Simulation summary

[MACE-MPA-0 (machine-learned potential)] Ba₂SrTi₃O₉ (space group Amm2), lanthanum replacing barium (site 1 of 2), 1-in-4 replacement: substitution energy = -1.64 eV
[SevenNet-0+D3(BJ) (machine-learned potential)] Mg₅ZnO₆ (space group Cmmm), copper replacing magnesium (site 3 of 3), 1-in-20 replacement: substitution energy = 4.91 eV
[r²SCAN+D3(BJ)] wurtzite cadmium sulfide (space group P6₃mc), tellurium replacing sulfur, 1-in-24 replacement (remark: doubtful: it includes the strain energy of another functional's geometry): substitution energy = 0.90 eV
[DFT-PBE] inverse spinel magnesium gallate (space group Imma), indium replacing gallium (4-fold site), 1-in-16 replacement: substitution energy = 1.02 eV